Calculated properties

crystal; symmetry; theory; result
Zr4BiAs2P; P-6m2; DFT (r2SCAN); E_f -1.16 eV atom⁻¹
cubic FrEuF3; Pm-3m; DFT (r2SCAN); "partial DOS of Eu 5d states at EF per eV and Eu atom 0.001; partial DOS of Eu 4f states at EF per eV and Eu atom 1.14; partial DOS of F 2p states at EF per eV and F atom 0.005"
orthorhombic Nb2MnRh3; Cmmm; DFT (r2SCAN); "modulus of rigidity 86.8 GPa; modulus of elasticity in tension 229 GPa; Poisson's ratio 0.32; crystal density 10.1 g/cc; bulk modulus 205 GPa; universal elastic anisotropy index 0.57"
orthorhombic SrAgBeF5; Cmcm; DFT (r2SCAN); E_f -3.16 eV atom⁻¹